Calculated properties

[Boltzmann equation in PET-MAD, on a structure that the potential relaxed and DFT didn't] Hf3ScNi3TlTe8 (space group P3m1), temperature: 300: average lattice thermal conductivity at 300 K from the Boltzmann transport equation with a machine-learned potential = 0.82 W m⁻¹ K⁻¹, lattice thermal conductivity along the most conductive direction at 300 K from the Boltzmann transport equation with a machine-learned potential = 1.17 W m⁻¹ K⁻¹, lattice contribution to the thermal conductivity at 300 K, minimized over direction (Boltzmann equation, ML interatomic potential) = 0.12 W m⁻¹ K⁻¹, max-to-min anisotropy ratio of the phonon thermal conductivity at 300 K from BTE calculations with a machine-learned force field = 9.67, orientation-averaged phonon thermal conductivity at 300 K excluding phonon-isotope scattering (BTE with MLIP force constants) = 0.83 W m⁻¹ K⁻¹, average phonon broadening relative to mode frequency at 300 K from the BTE with a machine-learning force field = 2.46 %
[Boltzmann equation in PET-MAD, on a structure that the potential relaxed and DFT didn't] Al4Os4Ge3 (space group P-4c2), temperature: 300: average lattice thermal conductivity at 300 K from the Boltzmann transport equation with a machine-learned potential = 2.84 W m⁻¹ K⁻¹, lattice thermal conductivity along the most conductive direction at 300 K from the Boltzmann transport equation with a machine-learned potential = 3.14 W m⁻¹ K⁻¹, lattice contribution to the thermal conductivity at 300 K, minimized over direction (Boltzmann equation, ML interatomic potential) = 2.23 W m⁻¹ K⁻¹, max-to-min anisotropy ratio of the phonon thermal conductivity at 300 K from BTE calculations with a machine-learned force field = 1.41, orientation-averaged phonon thermal conductivity at 300 K excluding phonon-isotope scattering (BTE with MLIP force constants) = 2.86 W m⁻¹ K⁻¹, average phonon broadening relative to mode frequency at 300 K from the BTE with a machine-learning force field = 1.46 %
[Boltzmann equation in PET-MAD, on a structure that the potential relaxed and DFT didn't] Zn3SnSiAs4Se (space group Imm2), temperature: 300: average lattice thermal conductivity at 300 K from the Boltzmann transport equation with a machine-learned potential = 14.25 W m⁻¹ K⁻¹, lattice thermal conductivity along the most conductive direction at 300 K from the Boltzmann transport equation with a machine-learned potential = 17.05 W m⁻¹ K⁻¹, lattice contribution to the thermal conductivity at 300 K, minimized over direction (Boltzmann equation, ML interatomic potential) = 9.16 W m⁻¹ K⁻¹, max-to-min anisotropy ratio of the phonon thermal conductivity at 300 K from BTE calculations with a machine-learned force field = 1.86, orientation-averaged phonon thermal conductivity at 300 K excluding phonon-isotope scattering (BTE with MLIP force constants) = 14.90 W m⁻¹ K⁻¹, average phonon broadening relative to mode frequency at 300 K from the BTE with a machine-learning force field = 0.79 %
[Boltzmann equation in PET-OMat, on a structure that the potential relaxed and DFT didn't] Cu5Pt4O9 (space group I-42m), temperature: 300, grain: 50: average lattice thermal conductivity at 300 K from the Boltzmann transport equation with a machine-learned potential = 11.83 W m⁻¹ K⁻¹, lattice thermal conductivity along the most conductive direction at 300 K from the Boltzmann transport equation with a machine-learned potential = 16.05 W m⁻¹ K⁻¹, lattice contribution to the thermal conductivity at 300 K, minimized over direction (Boltzmann equation, ML interatomic potential) = 9.73 W m⁻¹ K⁻¹, max-to-min anisotropy ratio of the phonon thermal conductivity at 300 K from BTE calculations with a machine-learned force field = 1.65, orientation-averaged phonon thermal conductivity at 300 K excluding phonon-isotope scattering (BTE with MLIP force constants) = 11.92 W m⁻¹ K⁻¹, average phonon broadening relative to mode frequency at 300 K from the BTE with a machine-learning force field = 1.09 %
[Boltzmann equation in PET-OMat, on a structure that the potential relaxed and DFT didn't] NiMg2O3 (space group Immm), temperature: 300, grain: 20: average lattice thermal conductivity at 300 K from the Boltzmann transport equation with a machine-learned potential = 24.98 W m⁻¹ K⁻¹, lattice thermal conductivity along the most conductive direction at 300 K from the Boltzmann transport equation with a machine-learned potential = 26.73 W m⁻¹ K⁻¹, lattice contribution to the thermal conductivity at 300 K, minimized over direction (Boltzmann equation, ML interatomic potential) = 22.54 W m⁻¹ K⁻¹, max-to-min anisotropy ratio of the phonon thermal conductivity at 300 K from BTE calculations with a machine-learned force field = 1.19, orientation-averaged phonon thermal conductivity at 300 K excluding phonon-isotope scattering (BTE with MLIP force constants) = 26.02 W m⁻¹ K⁻¹, average phonon broadening relative to mode frequency at 300 K from the BTE with a machine-learning force field = 1.23 %
[Boltzmann equation in PET-MAD, on a structure that the potential relaxed and DFT didn't] Hg3Rb2Se2S2 (space group Pbcn), temperature: 300: average lattice thermal conductivity at 300 K from the Boltzmann transport equation with a machine-learned potential = 0.39 W m⁻¹ K⁻¹, lattice thermal conductivity along the most conductive direction at 300 K from the Boltzmann transport equation with a machine-learned potential = 0.45 W m⁻¹ K⁻¹, lattice contribution to the thermal conductivity at 300 K, minimized over direction (Boltzmann equation, ML interatomic potential) = 0.32 W m⁻¹ K⁻¹, max-to-min anisotropy ratio of the phonon thermal conductivity at 300 K from BTE calculations with a machine-learned force field = 1.40, orientation-averaged phonon thermal conductivity at 300 K excluding phonon-isotope scattering (BTE with MLIP force constants) = 0.40 W m⁻¹ K⁻¹, average phonon broadening relative to mode frequency at 300 K from the BTE with a machine-learning force field = 6.46 %
[Boltzmann equation in PET-MAD, on a structure that the potential relaxed and DFT didn't] Sc2CaS4 (space group P2/m), temperature: 300, grain: 20: average lattice thermal conductivity at 300 K from the Boltzmann transport equation with a machine-learned potential = 6.75 W m⁻¹ K⁻¹, lattice thermal conductivity along the most conductive direction at 300 K from the Boltzmann transport equation with a machine-learned potential = 8.63 W m⁻¹ K⁻¹, lattice contribution to the thermal conductivity at 300 K, minimized over direction (Boltzmann equation, ML interatomic potential) = 4.27 W m⁻¹ K⁻¹, max-to-min anisotropy ratio of the phonon thermal conductivity at 300 K from BTE calculations with a machine-learned force field = 2.02, orientation-averaged phonon thermal conductivity at 300 K excluding phonon-isotope scattering (BTE with MLIP force constants) = 6.82 W m⁻¹ K⁻¹, average phonon broadening relative to mode frequency at 300 K from the BTE with a machine-learning force field = 1.11 %
[Boltzmann equation in PET-MAD, on a structure that the potential relaxed and DFT didn't] InCsTeBrClO3 (space group P-1), temperature: 300: average lattice thermal conductivity at 300 K from the Boltzmann transport equation with a machine-learned potential = 0.58 W m⁻¹ K⁻¹, lattice thermal conductivity along the most conductive direction at 300 K from the Boltzmann transport equation with a machine-learned potential = 0.83 W m⁻¹ K⁻¹, lattice contribution to the thermal conductivity at 300 K, minimized over direction (Boltzmann equation, ML interatomic potential) = 0.37 W m⁻¹ K⁻¹, max-to-min anisotropy ratio of the phonon thermal conductivity at 300 K from BTE calculations with a machine-learned force field = 2.25, orientation-averaged phonon thermal conductivity at 300 K excluding phonon-isotope scattering (BTE with MLIP force constants) = 0.58 W m⁻¹ K⁻¹, average phonon broadening relative to mode frequency at 300 K from the BTE with a machine-learning force field = 5.75 %
[Boltzmann equation in PET-MAD, on a structure that the potential relaxed and DFT didn't] lanthanum cobalt oxide (LaCoO3) (space group R-3c), temperature: 300, grain: 20: average lattice thermal conductivity at 300 K from the Boltzmann transport equation with a machine-learned potential = 1.99 W m⁻¹ K⁻¹, lattice thermal conductivity along the most conductive direction at 300 K from the Boltzmann transport equation with a machine-learned potential = 2.37 W m⁻¹ K⁻¹, lattice contribution to the thermal conductivity at 300 K, minimized over direction (Boltzmann equation, ML interatomic potential) = 1.79 W m⁻¹ K⁻¹, max-to-min anisotropy ratio of the phonon thermal conductivity at 300 K from BTE calculations with a machine-learned force field = 1.32, orientation-averaged phonon thermal conductivity at 300 K excluding phonon-isotope scattering (BTE with MLIP force constants) = 1.99 W m⁻¹ K⁻¹, average phonon broadening relative to mode frequency at 300 K from the BTE with a machine-learning force field = 5.70 %; vs experimental value: thermal conductivity 1 W/(m K) (300 K)
[Boltzmann equation in PET-MAD, on a structure that the potential relaxed and DFT didn't] TaLiO2 (space group P6_3/mmc), temperature: 300: average lattice thermal conductivity at 300 K from the Boltzmann transport equation with a machine-learned potential = 22.51 W m⁻¹ K⁻¹, lattice thermal conductivity along the most conductive direction at 300 K from the Boltzmann transport equation with a machine-learned potential = 30.04 W m⁻¹ K⁻¹, lattice contribution to the thermal conductivity at 300 K, minimized over direction (Boltzmann equation, ML interatomic potential) = 7.45 W m⁻¹ K⁻¹, max-to-min anisotropy ratio of the phonon thermal conductivity at 300 K from BTE calculations with a machine-learned force field = 4.03, orientation-averaged phonon thermal conductivity at 300 K excluding phonon-isotope scattering (BTE with MLIP force constants) = 22.59 W m⁻¹ K⁻¹, average phonon broadening relative to mode frequency at 300 K from the BTE with a machine-learning force field = 1.92 %
[Boltzmann equation in PET-MAD, on a structure that the potential relaxed and DFT didn't] SrCu2O2 (space group I41/amd), temperature: 300: average lattice thermal conductivity at 300 K from the Boltzmann transport equation with a machine-learned potential = 2.25 W m⁻¹ K⁻¹, lattice thermal conductivity along the most conductive direction at 300 K from the Boltzmann transport equation with a machine-learned potential = 2.36 W m⁻¹ K⁻¹, lattice contribution to the thermal conductivity at 300 K, minimized over direction (Boltzmann equation, ML interatomic potential) = 2.20 W m⁻¹ K⁻¹, max-to-min anisotropy ratio of the phonon thermal conductivity at 300 K from BTE calculations with a machine-learned force field = 1.07, orientation-averaged phonon thermal conductivity at 300 K excluding phonon-isotope scattering (BTE with MLIP force constants) = 2.26 W m⁻¹ K⁻¹, average phonon broadening relative to mode frequency at 300 K from the BTE with a machine-learning force field = 6.79 %
[Boltzmann equation in PET-MAD, on a structure that the potential relaxed and DFT didn't] yttrium oxyfluoride (YOF) (space group P2_1/m), temperature: 300: average lattice thermal conductivity at 300 K from the Boltzmann transport equation with a machine-learned potential = 10.82 W m⁻¹ K⁻¹, lattice thermal conductivity along the most conductive direction at 300 K from the Boltzmann transport equation with a machine-learned potential = 13.41 W m⁻¹ K⁻¹, lattice contribution to the thermal conductivity at 300 K, minimized over direction (Boltzmann equation, ML interatomic potential) = 7.70 W m⁻¹ K⁻¹, max-to-min anisotropy ratio of the phonon thermal conductivity at 300 K from BTE calculations with a machine-learned force field = 1.74, orientation-averaged phonon thermal conductivity at 300 K excluding phonon-isotope scattering (BTE with MLIP force constants) = 10.82 W m⁻¹ K⁻¹, average phonon broadening relative to mode frequency at 300 K from the BTE with a machine-learning force field = 2.10 %
[Boltzmann equation in PET-MAD, on a structure that the potential relaxed and DFT didn't] KB5C (space group P4mm), temperature: 300: average lattice thermal conductivity at 300 K from the Boltzmann transport equation with a machine-learned potential = 40.49 W m⁻¹ K⁻¹, lattice thermal conductivity along the most conductive direction at 300 K from the Boltzmann transport equation with a machine-learned potential = 43.61 W m⁻¹ K⁻¹, lattice contribution to the thermal conductivity at 300 K, minimized over direction (Boltzmann equation, ML interatomic potential) = 38.92 W m⁻¹ K⁻¹, max-to-min anisotropy ratio of the phonon thermal conductivity at 300 K from BTE calculations with a machine-learned force field = 1.12, orientation-averaged phonon thermal conductivity at 300 K excluding phonon-isotope scattering (BTE with MLIP force constants) = 45.20 W m⁻¹ K⁻¹, average phonon broadening relative to mode frequency at 300 K from the BTE with a machine-learning force field = 0.60 %
[Boltzmann equation in PET-MAD, on a structure that the potential relaxed and DFT didn't] BeZnS2 (space group P-4m2), temperature: 300: average lattice thermal conductivity at 300 K from the Boltzmann transport equation with a machine-learned potential = 30.44 W m⁻¹ K⁻¹, lattice thermal conductivity along the most conductive direction at 300 K from the Boltzmann transport equation with a machine-learned potential = 34.69 W m⁻¹ K⁻¹, lattice contribution to the thermal conductivity at 300 K, minimized over direction (Boltzmann equation, ML interatomic potential) = 21.93 W m⁻¹ K⁻¹, max-to-min anisotropy ratio of the phonon thermal conductivity at 300 K from BTE calculations with a machine-learned force field = 1.58, orientation-averaged phonon thermal conductivity at 300 K excluding phonon-isotope scattering (BTE with MLIP force constants) = 33.65 W m⁻¹ K⁻¹, average phonon broadening relative to mode frequency at 300 K from the BTE with a machine-learning force field = 0.56 %
[Boltzmann equation in PET-OMat, on a structure that the potential relaxed and DFT didn't] WMgCaBaN4 (space group P2_1/c), temperature: 300: average lattice thermal conductivity at 300 K from the Boltzmann transport equation with a machine-learned potential = 1.86 W m⁻¹ K⁻¹, lattice thermal conductivity along the most conductive direction at 300 K from the Boltzmann transport equation with a machine-learned potential = 2.40 W m⁻¹ K⁻¹, lattice contribution to the thermal conductivity at 300 K, minimized over direction (Boltzmann equation, ML interatomic potential) = 1.31 W m⁻¹ K⁻¹, max-to-min anisotropy ratio of the phonon thermal conductivity at 300 K from BTE calculations with a machine-learned force field = 1.84, orientation-averaged phonon thermal conductivity at 300 K excluding phonon-isotope scattering (BTE with MLIP force constants) = 1.87 W m⁻¹ K⁻¹, average phonon broadening relative to mode frequency at 300 K from the BTE with a machine-learning force field = 3.23 %
[Boltzmann equation in PET-MAD, on a structure that the potential relaxed and DFT didn't] IrP3 (space group Im-3), temperature: 300: average lattice thermal conductivity at 300 K from the Boltzmann transport equation with a machine-learned potential = 23.03 W m⁻¹ K⁻¹, lattice thermal conductivity along the most conductive direction at 300 K from the Boltzmann transport equation with a machine-learned potential = 23.03 W m⁻¹ K⁻¹, lattice contribution to the thermal conductivity at 300 K, minimized over direction (Boltzmann equation, ML interatomic potential) = 23.03 W m⁻¹ K⁻¹, max-to-min anisotropy ratio of the phonon thermal conductivity at 300 K from BTE calculations with a machine-learned force field = 1.00, orientation-averaged phonon thermal conductivity at 300 K excluding phonon-isotope scattering (BTE with MLIP force constants) = 23.10 W m⁻¹ K⁻¹, average phonon broadening relative to mode frequency at 300 K from the BTE with a machine-learning force field = 0.58 %
[Boltzmann equation in PET-MAD, on a structure that the potential relaxed and DFT didn't] Ge2Si4As (space group P-3m1), temperature: 300: average lattice thermal conductivity at 300 K from the Boltzmann transport equation with a machine-learned potential = 29.60 W m⁻¹ K⁻¹, lattice thermal conductivity along the most conductive direction at 300 K from the Boltzmann transport equation with a machine-learned potential = 43.04 W m⁻¹ K⁻¹, lattice contribution to the thermal conductivity at 300 K, minimized over direction (Boltzmann equation, ML interatomic potential) = 2.71 W m⁻¹ K⁻¹, max-to-min anisotropy ratio of the phonon thermal conductivity at 300 K from BTE calculations with a machine-learned force field = 15.87, orientation-averaged phonon thermal conductivity at 300 K excluding phonon-isotope scattering (BTE with MLIP force constants) = 33.06 W m⁻¹ K⁻¹, average phonon broadening relative to mode frequency at 300 K from the BTE with a machine-learning force field = 0.34 %
[Boltzmann equation in PET-MAD, on a structure that the potential relaxed and DFT didn't] GaZnHgCuSe4 (space group P-42_1m), temperature: 300: average lattice thermal conductivity at 300 K from the Boltzmann transport equation with a machine-learned potential = 1.06 W m⁻¹ K⁻¹, lattice thermal conductivity along the most conductive direction at 300 K from the Boltzmann transport equation with a machine-learned potential = 1.33 W m⁻¹ K⁻¹, lattice contribution to the thermal conductivity at 300 K, minimized over direction (Boltzmann equation, ML interatomic potential) = 0.54 W m⁻¹ K⁻¹, max-to-min anisotropy ratio of the phonon thermal conductivity at 300 K from BTE calculations with a machine-learned force field = 2.46, orientation-averaged phonon thermal conductivity at 300 K excluding phonon-isotope scattering (BTE with MLIP force constants) = 1.08 W m⁻¹ K⁻¹, average phonon broadening relative to mode frequency at 300 K from the BTE with a machine-learning force field = 3.98 %
[Boltzmann equation in PET-MAD, on a structure that the potential relaxed and DFT didn't] Ga6CdTe10 (space group R32), temperature: 300: average lattice thermal conductivity at 300 K from the Boltzmann transport equation with a machine-learned potential = 0.86 W m⁻¹ K⁻¹, lattice thermal conductivity along the most conductive direction at 300 K from the Boltzmann transport equation with a machine-learned potential = 1.12 W m⁻¹ K⁻¹, lattice contribution to the thermal conductivity at 300 K, minimized over direction (Boltzmann equation, ML interatomic potential) = 0.73 W m⁻¹ K⁻¹, max-to-min anisotropy ratio of the phonon thermal conductivity at 300 K from BTE calculations with a machine-learned force field = 1.53, orientation-averaged phonon thermal conductivity at 300 K excluding phonon-isotope scattering (BTE with MLIP force constants) = 0.86 W m⁻¹ K⁻¹, average phonon broadening relative to mode frequency at 300 K from the BTE with a machine-learning force field = 1.56 %
[Boltzmann equation in PET-OMat, on a structure that the potential relaxed and DFT didn't] WDy6O12 (space group P2_1/c), temperature: 300: average lattice thermal conductivity at 300 K from the Boltzmann transport equation with a machine-learned potential = 1.21 W m⁻¹ K⁻¹, lattice thermal conductivity along the most conductive direction at 300 K from the Boltzmann transport equation with a machine-learned potential = 1.35 W m⁻¹ K⁻¹, lattice contribution to the thermal conductivity at 300 K, minimized over direction (Boltzmann equation, ML interatomic potential) = 1.10 W m⁻¹ K⁻¹, max-to-min anisotropy ratio of the phonon thermal conductivity at 300 K from BTE calculations with a machine-learned force field = 1.22, orientation-averaged phonon thermal conductivity at 300 K excluding phonon-isotope scattering (BTE with MLIP force constants) = 1.21 W m⁻¹ K⁻¹, average phonon broadening relative to mode frequency at 300 K from the BTE with a machine-learning force field = 3.68 %
[Boltzmann equation in PET-OMat, on a structure that the potential relaxed and DFT didn't] Mg4NiO5 (space group P-3m1), temperature: 300: average lattice thermal conductivity at 300 K from the Boltzmann transport equation with a machine-learned potential = 14.79 W m⁻¹ K⁻¹, orientation-averaged phonon thermal conductivity at 300 K excluding phonon-isotope scattering (BTE with MLIP force constants) = 16.17 W m⁻¹ K⁻¹, average phonon broadening relative to mode frequency at 300 K from the BTE with a machine-learning force field = 1.24 %, coherence (tunnelling) conductivity normalised to total κL at 300 K (BTE, MLIP force constants) = 6.94 %, 4ph share of the total scattering rate of heat-carrying phonons at 300 K (phonon BTE with an ML potential) = 8.9 %, cutoff MFP giving half of the total lattice thermal conductivity at 300 K by the BTE with a machine-learned force field = 12.6 nm
[Boltzmann equation in PET-MAD, on a structure that the potential relaxed and DFT didn't] Cu2Pd3O5 (space group Cccm), temperature: 300: average lattice thermal conductivity at 300 K from the Boltzmann transport equation with a machine-learned potential = 30.08 W m⁻¹ K⁻¹, lattice thermal conductivity along the most conductive direction at 300 K from the Boltzmann transport equation with a machine-learned potential = 33.78 W m⁻¹ K⁻¹, lattice contribution to the thermal conductivity at 300 K, minimized over direction (Boltzmann equation, ML interatomic potential) = 24.44 W m⁻¹ K⁻¹, max-to-min anisotropy ratio of the phonon thermal conductivity at 300 K from BTE calculations with a machine-learned force field = 1.38, orientation-averaged phonon thermal conductivity at 300 K excluding phonon-isotope scattering (BTE with MLIP force constants) = 31.42 W m⁻¹ K⁻¹, average phonon broadening relative to mode frequency at 300 K from the BTE with a machine-learning force field = 0.86 %
[Boltzmann equation in PET-MAD, on a structure that the potential relaxed and DFT didn't] ScHgCsTe3 (space group Cmcm), temperature: 300: average lattice thermal conductivity at 300 K from the Boltzmann transport equation with a machine-learned potential = 0.63 W m⁻¹ K⁻¹, lattice thermal conductivity along the most conductive direction at 300 K from the Boltzmann transport equation with a machine-learned potential = 0.96 W m⁻¹ K⁻¹, lattice contribution to the thermal conductivity at 300 K, minimized over direction (Boltzmann equation, ML interatomic potential) = 0.25 W m⁻¹ K⁻¹, max-to-min anisotropy ratio of the phonon thermal conductivity at 300 K from BTE calculations with a machine-learned force field = 3.88, orientation-averaged phonon thermal conductivity at 300 K excluding phonon-isotope scattering (BTE with MLIP force constants) = 0.64 W m⁻¹ K⁻¹, average phonon broadening relative to mode frequency at 300 K from the BTE with a machine-learning force field = 5.92 %
[Boltzmann equation in PET-MAD, on a structure that the potential relaxed and DFT didn't] BeZnSiO4 (space group I-4), temperature: 300: average lattice thermal conductivity at 300 K from the Boltzmann transport equation with a machine-learned potential = 19.45 W m⁻¹ K⁻¹, lattice thermal conductivity along the most conductive direction at 300 K from the Boltzmann transport equation with a machine-learned potential = 21.77 W m⁻¹ K⁻¹, lattice contribution to the thermal conductivity at 300 K, minimized over direction (Boltzmann equation, ML interatomic potential) = 18.29 W m⁻¹ K⁻¹, max-to-min anisotropy ratio of the phonon thermal conductivity at 300 K from BTE calculations with a machine-learned force field = 1.19, orientation-averaged phonon thermal conductivity at 300 K excluding phonon-isotope scattering (BTE with MLIP force constants) = 20.36 W m⁻¹ K⁻¹, average phonon broadening relative to mode frequency at 300 K from the BTE with a machine-learning force field = 0.96 %